{"formula": "interstitial H in the near-interface region of the Al2O3/Al0.25Ga0.75N(0001) system", "case": "in a-Al2O3, 3.8 Å from interface 1 with the Ga face (0001) of Al0.25Ga0.75N, relaxed with 1 O bond(s) at charge +1 and 2 Al bond(s) at charge -1", "xc": "TASK", "remark": "one site in one model; shallow levels aren't counted; its depth differs with its charge", "thermodynamically stable charge state for EF at the Al0.25Ga0.75N valence band maximum [e]": 1, "charge state with the lowest formation energy for EF at the CBM of Al0.25Ga0.75N [e]": -1}
{"formula": "interstitial H near Si3N4 on polar Al0.25Ga0.75N faces", "case": "interface 2: Si3N4 on N-face Al0.25Ga0.75N(000-1), distance into amorphous Si3N4: 5.4 Å, coordination at charge +1: 1 N, at charge -1: 1 Si", "xc": "r2SCAN", "remark": "one site in one model; shallow levels aren't counted", "thermodynamically stable charge state for EF at the Al0.25Ga0.75N valence band maximum [e]": 1, "charge state with the lowest formation energy for EF at the CBM of Al0.25Ga0.75N [e]": -1}